Calculated properties

polar orthorhombic (Pca21) HfO2 with Y on 12.5% of the cation sites and compensating vacancies on 3.12% of the O sites, in-plane lattice fixed to the polar phase's (111) plane at +2% biaxial strain, most stable orientation of this phase, one Hf28Y4O62 special quasirandom structure | r2SCAN+rVV10 (remark: not checked against measurements) | theoretical VBM–CBM gap (counting any defect levels): 4.26 eV
wurtzite Zn0.67Mg0.33O with Be on 4.17% of the cation sites, stress-free, one quasi-random Zn30Mg16Be2O48 cell | HSE06 on r2SCAN+rVV10 geometries (remark: this method missed its lab check) | theoretical VBM–CBM gap (counting any defect levels): 3.44 eV